Simulation summary

V_O near the a-HfO₂/a-InGa₃Zn₂O₈ interface, 1.4 Å into the amorphous InGa3Zn2O8 from interface 1, at a site bonded to 2 Ga + 1 Hf
functional: HISS
remark: one site in one model; a metastable level in HSE06; includes a wider rearrangement of the stack; not converged with the cell's size; the same calculation in HSE06 missed its lab check
E(+1/0) − EV, with EV of amorphous InGa₃Zn₂O₈: 2.44 eV